DFT results

Task: estimate the ωB97M-V//ωB97X-D3(BJ) result for gaseous SiF3(OtBu) (name: (tert-butoxy)trifluorosilane).
Answer: C 2p share of the extra electron's orbital in the fragmented anion 71 %, H 1s share of the extra electron's orbital in the fragmented anion 26 % and root-mean-square radius of the extra electron's orbital in the fragmented anion 1.6 Å

Q: What does ωB97M-V//ωB97X-D3(BJ) give for gaseous BCl3(OMe2) (name: trichloro(dimethyl ether)boron)?
A: The C 2p share of the extra electron's orbital in the fragmented anion is 99 % and the root-mean-square radius of the extra electron's orbital in the fragmented anion is 1.2 Å.